With rev-vdW-DF2, we obtain for cleavage of NbBr5* into NbBr4* + Br* on a NbSi2(10-12) slab terminated by Si and pre-covered by 3.3 N(CH3)2 per nm² (1.53 nm² surface supercell) (remark: the saddle has no imaginary mode on a rigid slab; the search may have missed a lower arrangement of the layer) a dTS(Nb-Br), breaking bond of 3.15 angstrom and a q_Bader(ads) at the TS of -1.14 e.